Computed values

Q: What does r2SCAN+rVV10 give for a C atom (bonded to H, 2 C and Co; one of 2 alike) of intact adsorbed CoCp2 on bare Co(0001) surface (at a coverage of 1.19/nm²) (remark: partly dissociated, with a bond stretched by over 18%; at best metastable, as a reacted form is lower)?
A: The length of the C–H bond is 1.08 angstrom, the min. C-C bond distance is 1.42 angstrom, the largest bonded C–C distance is 1.43 angstrom, the length of the C–Co bond is 2.12 angstrom and the height above the topmost non-hydrogen atom of the adsorbate-free surface is 3.3 angstrom.

Q: What does r2SCAN+rVV10 give for a slab of Pca2_1 HfO2(111) in contact on both sides with the (111) surface of short-circuited palladium electrodes (6 cation layers thick, fcc Pd strained to match the film, abrupt interfaces, single domain, polarization referenced to cubic fluorite) (remark: not checked against measurements)?
A: The out-of-plane zero-field polarization of the structure at the film center, relative to cubic fluorite is 30.2 μC cm⁻², the electric displacement field at the center of the film is 29.7 μC cm⁻², the out-of-plane strain εzz in the middle of the film (vs. bulk at the same in-plane lattice constants) is 0.1 % and the mean cation–anion relative polar displacement along the plane normal in the bulk is 0.17 angstrom.

Q: What does transition-state theory on r2SCAN+rVV10 give for an isolated Nb adatom at the A step of stepped Os(0001) (square microfacet) (remark: this method missed its lab check on barriers; the prefactor is assumed, and may be tenfold off)?
A: The interlayer mass-transport rate per path, exchange mechanism, downward, at 25 °C is 0.0010 s⁻¹, the interlayer mass-transport rate per path, exchange mechanism, downward, at 100 °C is 1.3 s⁻¹, the interlayer mass-transport rate per path, exchange mechanism, downward, at 250 °C is 4500 s⁻¹ and the interlayer mass-transport rate per path, exchange mechanism, downward, at 400 °C is 410000 s⁻¹.

Task: estimate the DD-r2SCAN result for the germanium-beryllium pair (Ge_{Ga}–Be_{Ga}) in monoclinic gallium oxide (most stable geometry for each charge state) (remark: the supercell may bias an open shell's anisotropy; not checked against measurements).
Answer: minimum eigenvalue of the elastic dipole tensor P(q = +1), electron chemical potential at the VBM (positive for a defect that expands the host) -11.8 eV, middle of the three eigenvalues of the elastic dipole P, charge state q = +1, Fermi level pinned at the VBM, P > 0 for expansion -9.7 eV and maximum principal elastic dipole, charge +1, EF − E_VBM = 0 (positive for expansion) -5.6 eV

Q: What does optB88-vdW//rev-vdW-DF2 give for H abstraction from HCOOH* forming COOH* and H* on Ru(10-15) functionalized with 1.8 acac per nm² (1.69 nm² cell, acac: acetylacetonate) (remark: the same calculation in rev-vdW-DF2 missed its lab check on clean surfaces' barriers; the saddle is mainly another motion than the bond's breaking)?
A: The barrier height from the adsorbed reactant to the transition state is 0.21 eV and the reverse barrier referenced to the products adsorbed separately is 0.84 eV.

Q: What does transition-state theory on RPBE with r2SCAN+rVV10's prefactor give for a Mn monomer at a close-packed step on Au(100) (remark: the same calculation in r2SCAN+rVV10 missed its lab check on barriers)?
A: The k_hop,down per path (T = 25 °C) is 0.017 s⁻¹, the k_hop,down per path (T = 100 °C) is 13 s⁻¹, the k_hop,down per path (T = 250 °C) is 27000 s⁻¹ and the k_hop,down per path (T = 400 °C) is 1.8e+06 s⁻¹.

Q: What does r²SCAN give for an ordered alloy with Sb substituting for 1 of 16 W atoms in tungsten (space group Im-3m, #229) (W15Sb cell in Pm-3m, no net charge, uniaxial-stress tension in [100], other stress components zero)?
A: The elastic strain energy per atom under a tensile strain of 1% is 1.7 meV atom⁻¹, the elastic strain energy per atom under a tensile strain of 2.5% is 10.1 meV atom⁻¹, the elastic strain energy per atom under a tensile strain of 5% is 37.5 meV atom⁻¹, the elastic strain energy per atom under a tensile strain of 7.5% is 78.2 meV atom⁻¹, the elastic strain energy per atom under a tensile strain of 10% is 128.3 meV atom⁻¹ and the elastic strain energy per atom under a tensile strain of 12.5% is 183.3 meV atom⁻¹.

Q: What does ωB97X-D3(BJ) give for the gas-phase insertion ScCp2Cl + SiCl2 → Sc(SiCl3)Cp2 (remark: the bond is only partly broken in the product)?
A: The Sc Hirshfeld charge (product) is 0.31 e and the Si Hirshfeld charge (product) is 0.16 e.